Simulation summary

compound; functional; DH_298 (bond dissociation enthalpy) [kJ mol⁻¹]
gas-phase reaction AsMe2(tBu) → AsMe2 + tBu; ωB97M(2)//PBE0-D3(BJ); 252.6